First-principles data

We ran HISS on complex of one oxygen vacancy and 2 fluorine atoms near the a-Al2O3/a-SiO2 interface (1.7 Å from interface 1 on the amorphous SiO2 side) (remark: one site in one model; includes a wider rearrangement of the stack; the same calculation in HSE06 missed its lab check) and found that its thermodynamic charge-state transition energy (+1/0) measured from the valence band top of amorphous Al2O3 is 1.41 eV.